{"formula": "Fe₃TlTe₃", "sg": "P6₃/m", "case": "uniaxial [0001] strain of +2%", "xc": "PBEsol", "density of states within about 0.4 eV of the Fermi level [states/eV per atom]": 0.646, "spin polarisation near the Fermi level [%]": 35.36, "largest spin moment on one atom [μB]": 2.080, "energy relative to the unstrained cell [meV/atom]": 2.054, "uniaxial stress, positive in tension [GPa]": 1.632}
{"formula": "HfMo₂SnS₈", "sg": "C2/m", "xc": "WC", "density of states within about 0.4 eV of the Fermi level [states/eV per atom]": 0.512}
{"formula": "o-Ni₄B₃", "case": "biaxial ε_∥ = -1%, (001) plane", "xc": "r2SCAN", "density of states within about 0.4 eV of the Fermi level [states/eV per atom]": 0.322, "energy relative to the unstrained cell [meV/atom]": 2.270, "mean in-plane stress, positive in tension [GPa]": -4.472}
{"formula": "W4GaSe8", "sg": "F-43m", "case": "on the lattice of W4GaS8", "xc": "LDA", "remark": "doubtful: the average over energy may be far from the value at the Fermi level itself, and can even change the other way", "density of states within about 0.4 eV of the Fermi level [states/eV per atom]": 0.372}